Calculated properties

1. Ga2AlAsSb2 (space group Imm2), (100) surface, film thickness 8.6 Å: PBE+D3(BJ) E_vac − E_CBM 4.17 eV
2. In3Al2PAs4 (space group R3m), (11-20) surface, 4.2 Å film: DFT-PBE E_vac − E_CBM 3.59 eV
3. ordered SnSe0.5Te0.5 (space group R-3m), (11-20) surface, film thickness 8.8 Å: DFT-PBE E_vac − E_CBM 3.90 eV
4. Pt3SSe5, sheet: DFT-r2SCAN (remark: doubtful) E_vac − E_CBM 4.21 eV
5. YAgTe2 (space group P-421m), (100) surface, 17.3 Å film: DFT-PBE E_vac − E_CBM 4.55 eV
6. Si5C (space group I-4m2), (100) surface, H-terminated 7.1 Å slab: DFT (LDA) E_vac − E_CBM 4.12 eV
7. GeAsSe, neutral missing Se atom in a sheet, supercell of 24 atoms: DFT-HSE06 (remark: doubtful) E_vac − E_CBM 4.19 eV
8. HfGeO4 (space group Cmmm), (100) surface, film thickness 6.5 Å: DFT-PBEsol E_vac − E_CBM 6.35 eV
9. wurtzite CuCl, (11-20) surface, film thickness 3.8 Å: PBE+D3(BJ) E_vac − E_CBM 2.56 eV
10. Ga2NAs (space group P3m1), (11-20) surface, film thickness 5.4 Å: PBE+D3(BJ) E_vac − E_CBM 4.50 eV
11. clausthalite (PbSe), (110) surface, film thickness 8.8 Å: DFT-HSE06 E_vac − E_CBM 3.37 eV [expt.: PbSe (Fm-3m): electron affinity = 4.2 eV]
12. β-GaS (space group P63/mmc), sheet, 1 layer: r2SCAN+D3(BJ) E_vac − E_CBM 3.65 eV
13. rock-salt ZnO, (110) surface, film thickness 6.0 Å: DFT-PBEsol E_vac − E_CBM 5.24 eV [expt.: ZnO (P63mc): electron affinity = 4.2 eV (approximate value)]
14. W2MoS6 (space group Cm), sheet, 2-layer: PBE+D3(BJ) (remark: doubtful) E_vac − E_CBM 3.97 eV
15. ordered Zr0.5Ti0.5O2 (space group P2_1), (100) surface, film thickness 4.8 Å: DFT-PBE E_vac − E_CBM 4.23 eV
16. molybdomenite (PbSeO3), sheet, number of layers: 1: vdW-DF2 E_vac − E_CBM 2.94 eV